Simulation summary

Q: What does rMS-RPBEl give for Ti2Bi (I4/mmm, No. 139)?
A: The enthalpy of formation is -0.20 eV atom⁻¹.

Q: What does GGA-PBEsol give for Ga4BSb5 (I-4, No. 82)?
A: The enthalpy of formation is 0.01 eV atom⁻¹.

Task: estimate the DFT-LDA result for LuTaN2 (P63/mmc, No. 194) (remark: doubtful: it includes the strain energy of another functional's geometry).
Answer: enthalpy of formation -1.94 eV atom⁻¹

Q: What does SCAN give for Ba4Ge2SeS7 (P1, No. 1) (remark: doubtful: it includes the strain energy of another functional's geometry)?
A: The enthalpy of formation is -1.69 eV atom⁻¹.

Q: What does WC give for Pt4NiPd3Si4 (I-42m, No. 121) (remark: doubtful: it includes the strain energy of another functional's geometry)?
A: The enthalpy of formation is -0.64 eV atom⁻¹.

Q: What does SevenNet-l3i5 (machine-learned potential) give for Mn2BiS (R-3m, No. 166)?
A: The enthalpy of formation is -0.09 eV atom⁻¹.

Task: estimate the PET-OMAD-S (machine-learned potential) result for SnSi2C3 (Imm2, No. 44).
Answer: enthalpy of formation 0.13 eV atom⁻¹

Task: estimate the GGA-PBEsol result for CdHg2ZnS4 (Cm, No. 8).
Answer: enthalpy of formation -0.45 eV atom⁻¹

As measured, Au3Cu (phase not stated) has a formation enthalpy of -16.1 kJ/mol (298 K).
Q: What does GGA-PBEsol give for Au3Cu (Pmm2, No. 25)?
A: The enthalpy of formation is 0.02 eV atom⁻¹.

Task: estimate the HSE result for Ni2MgSb (Fm-3m).
Answer: enthalpy of formation -0.35 eV atom⁻¹

Task: estimate the DFT-LDA result for Pb5SnTe6 (C2/m, No. 12) (remark: doubtful: it includes the strain energy of another functional's geometry).
Answer: enthalpy of formation -0.33 eV atom⁻¹

Q: What does HSE06+D3(BJ) give for Hf2SnS4Se2 (Cm, No. 8)?
A: The enthalpy of formation is -1.31 eV atom⁻¹.

Q: What does r²SCAN+rVV10 give for ordered GeSe0.5Te0.5 (R3m, No. 160)?
A: The enthalpy of formation is -0.07 eV atom⁻¹.

Task: estimate the PET-OMat-S (machine-learned potential) result for ZnGa6SnN8 (P-42m, No. 111).
Answer: enthalpy of formation -0.35 eV atom⁻¹

Q: What does GGA-PBEsol give for TaNb2Ru (F-43m, No. 216)?
A: The enthalpy of formation is -0.24 eV atom⁻¹.

Q: What does AM05 give for Ga4AlP4As (I-4m2, No. 119)?
A: The enthalpy of formation is -0.41 eV atom⁻¹.

Task: estimate the GGA-PBEsol result for LiBiSSe (R3m, No. 160).
Answer: enthalpy of formation -0.76 eV atom⁻¹

Task: estimate the DFT-LDA result for ZrAuZn (P63/mmc, No. 194).
Answer: enthalpy of formation -0.56 eV atom⁻¹

Q: What does r²SCAN give for MgInNO (Pmc21, No. 26)?
A: The enthalpy of formation is -1.30 eV atom⁻¹.

Task: estimate the PET-OMat-S (machine-learned potential) result for Pt9AlGa2 (P-3m1, No. 164).
Answer: enthalpy of formation -0.52 eV atom⁻¹

Task: estimate the LAK result for NiAs2 (C2/c, No. 15).
Answer: enthalpy of formation -0.14 eV atom⁻¹

Q: What does r²SCAN+D3(BJ) give for Ca2InO3Cl (P4/nmm, No. 129)?
A: The enthalpy of formation is -2.56 eV atom⁻¹.

Task: estimate the r²SCAN result for ordered Cd0.75Zn0.25O (Cmmm, No. 65).
Answer: enthalpy of formation -1.29 eV atom⁻¹

Q: What does r²SCAN give for CaLaAgSeTe2 (Cmcm)?
A: The enthalpy of formation is -1.51 eV atom⁻¹.

As measured, SnI2 (C2/m) has a formation enthalpy of -143.5 kJ/mol (298 K).
Q: What does rev-vdW-DF2 give for SnI2 (R-3m, No. 166)?
A: The enthalpy of formation is -0.82 eV atom⁻¹.

Q: What does DFT-LDA give for PbPtS3Te (P3m1, No. 156) (remark: doubtful: it includes the strain energy of another functional's geometry)?
A: The enthalpy of formation is -0.24 eV atom⁻¹.

Task: estimate the HSE result for MgGa2Se2Te2 (C2, No. 5).
Answer: enthalpy of formation -0.75 eV atom⁻¹

Task: estimate the r²SCAN+rVV10 result for In4NP3 (P3m1).
Answer: enthalpy of formation -0.16 eV atom⁻¹

Task: estimate the vdW-DF-cx result for Zr2HfC2N (P-3m1, No. 164) (remark: doubtful: it includes the strain energy of another functional's geometry).
Answer: enthalpy of formation -1.48 eV atom⁻¹

Task: estimate the rSCAN result for TiCuAl2 (P4/mmm, No. 123) (remark: doubtful: it includes the strain energy of another functional's geometry).
Answer: enthalpy of formation -0.41 eV atom⁻¹

Q: What does GGA-PBEsol give for V2TaIr (P42/mmc, No. 131)?
A: The enthalpy of formation is -0.41 eV atom⁻¹.

Task: estimate the HSE result for BaCuSn (P-6m2, No. 187) (remark: doubtful: it includes the strain energy of another functional's geometry).
Answer: enthalpy of formation -0.43 eV atom⁻¹